Simulation summary

compound  symmetry  system  method  remark  result
reaction Ir(EtCp)(chd)* + O* → Ir(chd)* + cyclo[C(CH2CH3)(O)CHCHCHCH]* on Ir(211)  -  chd: 1,3-cyclohexadiene  rev-vdW-DF2  this method missed its lab check; an adsorbate's ring lies on the surface, and has nearly left its metal; a much lower path may exist; only an estimate, as no saddle converged  activation energy relative to the separately adsorbed reactants 3.83 eV
ZrSi2  Cmcm  La dissolved, rich limits set by the pure elements or spontaneous vacancies, ignoring other compounds  RPBE on r²SCAN geometries  the same calculation in r2SCAN missed its lab check  activation energy for Si-vacancy-mediated diffusion at equilibrium under Zr-rich conditions, referenced to the most stable site 0.65 eV; Si-rich equilibrium activation enthalpy of diffusion via V_Si, with its most stable site as the zero of energy 3.97 eV
IrAl3  P63/mmc  unsupported Ø 0.92 nm nanowire with [10-10] axial orientation, made, 32 atoms per repeat, as Al24Ir8, 300 K, current along the wire  PBEsol + non-self-consistent spin-orbit coupling on rescaled r²SCAN geometries  not checked against measurements; partly reconstructed from the ideal cut  ballistic Landauer conductance at μ − EF = -0.2 eV 2.03 G₀; ballistic Landauer conductance at μ − EF = -0.1 eV 2.43 G₀; ballistic Landauer conductance at μ − EF = +0.1 eV 2.52 G₀; ballistic Landauer conductance at μ − EF = +0.2 eV 3.72 G₀
individual Y atom on the (110) surface of W  -  -  r²SCAN+rVV10  -  adatom–W bond length (shortest) at the lowest-barrier diffusion transition state 2.80 angstrom; adatom height at the transition state of the easiest hop, relative to the clean surface's outermost atom 2.37 angstrom; Bader charge at the transition state of the lowest-barrier hop 1.29 e; abs(ms) of the adatom from Hirshfeld partitioning, saddle point of the lowest-barrier hop 0.00 Bohr magnetons
MgO  Fm-3m  Na_Mg center, net spin 1 μB at charge 0 and 0 μB at charge -1  HISS  from an extrapolated curve; such values missed their lab check  Franck–Condon relaxation energy in charge state 0 after a vertical transition from charge state -1 1.20 eV; HR factor, q = 0, starting at the q = -1 geometry 18
hydrolytic cleavage of the Si-O bond in aqueous Si(CH3)(OH)2-OSiH3 (a cluster representing a low-k OSG dielectric)  -  no further explicit waters, etchant at 1 mol/L, associative path  DLPNO-CCSD(T)/CBS//B3LYP-D4 plus ωB97M-V/SMD solvation  this method missed its lab check  free energy of the pre-reaction complex with respect to the isolated reactants at 25 °C 9.2 kJ mol⁻¹; first transition-state free energy referenced to the reactants at infinite separation (silicon–oxygen bond formation, 25 °C) 126.2 kJ mol⁻¹; ΔG(separated reactants → intermediate adduct) at 25 °C 119.8 kJ mol⁻¹; ΔG(separated reactants → TS2) for Si–O bond cleavage with transfer of hydrogen at 25 °C 159.6 kJ mol⁻¹; product-complex free energy at 25 °C, referenced to the free reactants 32.2 kJ mol⁻¹
hydroxylated monoclinic HfO2(001) surface (7.6 bridging OH/nm²)  -  C atom (in C11H24HfN3; bonded to 3 H and N; C-N 1.47 Å; one of 2 alike) of reacted HfCp(NMe2)3 (turned into C11H24HfN3 (with H from the slab, on Hf and O)), coverage 0.95 per nm²  r²SCAN ΔSCF on r²SCAN+rVV10 geometries  its lab check passed, but had no case like this; other products may be lower  EB(C 1s) (adsorbate-free surface E_vac = 0, calibrated to one experimental line) 290.37 eV
HfZrO4  P21  Ag on Hf's site, an ordered alloy, with the pure elements as reservoirs  hybrid DFT (HSE06)  a hybrid suits this metal reservoir poorly; not checked against measurements  formation energy with the Fermi level at midgap 10.86 eV; defect charge state q (EF at midgap) -3 e; E_form at the VBM (q = +1) 13.14 eV; E_form at the VBM (q = 0) 13.74 eV; E_form at the VBM (q = -1) 14.84 eV; E_form at the VBM (q = -2) 16.61 eV
Cu2O(111) (clean surface)  -  surface Cu atom (bonded to O, and to O of the adsorbate; 0.6 Å below the adsorbate-free surface's top heavy atom; one of 2 alike) beside reacted hexafluoroacetylacetone (enol) (split into C5HF6O2 (on Cu) and H (on O)), coverage 0.81 per nm²  PBEsol ΔSCF on r²SCAN+rVV10 geometries  its lab check passed, but had no case like this; another termination may be more stable; the surface is metastable, as it has a lower form; includes a rearrangement of the slab; its calibration, in a metal, may not carry over; other products may be lower; less sure for a transition metal in a compound  EB(Cu 2p3/2) (adsorbate-free surface E_vac = 0, calibrated to one experimental line) 937.63 eV
clean (110) surface of molybdenum  -  band of the antisymmetric N-C stretch of CH3 bonded to N (mixed with the rock of CH3 bonded to N; one mode per cell) at the reacting site before the step NMe2* → MeN=CH2* + H* (earlier: NMe2 is adsorbed alone), 1.1 nm² cell  DFT (PBEsol)  such values missed their lab check in r2SCAN+rVV10  harmonic frequency ω 1100 cm-1
Si  Fd-3m  interstitial He at the 90° Shockley partial, Burgers vector 1/6⟨112⟩, line along ⟨110⟩, glide plane (111), core structure: glide set, with the double-period reconstruction, one defect per 15.4 Å of line  DFT (r2SCAN)  this method missed its lab check  dislocation binding energy for a Fermi level 0.07 eV above the valence band maximum, positive if attractive 0.56 eV; dislocation binding energy for a Fermi level 0.59 eV above the valence band maximum, positive if attractive 0.56 eV
hcp Ru(0001) / 4 atomic planes of bcc Nb(110) / hcp Ru(0001) junction  -  listed from the bottom up, matched at 11:9:11 surface cells, strained by up to 0.2%, each crystal's close-packed rows turned from the last one's by 5° then 5°  DFT (r2SCAN)  an idealized interface  σ_Bader(Ru, bottom) -4.9 e/nm²; net charge per unit area of the Nb from Bader analysis 9.7 e/nm²; top Ru net Bader charge per unit interface area -4.9 e/nm²